Simulation summary

1. Pb2SnTiO6 (Amm2): DFT-PBE (remark: doubtful) CBM effective mass 1.00 m_e
2. ordered In0.25Al0.75N (Cm), uniaxially strained by +1% along [001]: mBJ CBM effective mass 0.30 m_e